Simulation summary

DFT (r2SCAN) run on WMnB4 [R-3m, rhombohedral] finished: density ρ = 9.21 g/cm3, energy above the lowest-energy combination of other phases = 30 meV per atom, cohesive energy = 6.33 eV atom⁻¹, total DOS at the Fermi energy = 0.26 per eV per atom
r²SCAN+rVV10 run on Cs5Ag5ZnAs4 [P2_1/m, monoclinic] finished: formation energy from the elements = -0.4 eV atom⁻¹